Simulation summary

The (100) surface of Al4SnO7 [Pmn21] (ending in SnO over AlO, from the bulk band edges) was studied in HSE06 hybrid DFT, where its electron affinity χ equals 1.86 eV.

The (111) facet of cubic Ru2HfSi [Fm-3m, #225] (terminated by half a layer of Hf, with Ru beneath, from the bulk band edges) was studied in r2SCAN meta-GGA, where its electron affinity χ equals 2.54 eV.

Experimentally, HfO2 (phase not stated) has an electron affinity of 2.7 eV. Within HSE06 hybrid DFT, the (001) facet of monoclinic hafnium oxide [P21/c, #14] (O-terminated, with O and Hf beneath, from the bulk band edges) is found to have an electron affinity χ of 2.69 eV.

The (11-1) facet of monoclinic Rb3BAs2 [C2/c, #15] (Rb-terminated, with As beneath, from the bulk band edges) was studied in HSE06 hybrid DFT, where its electron affinity χ equals 1.08 eV.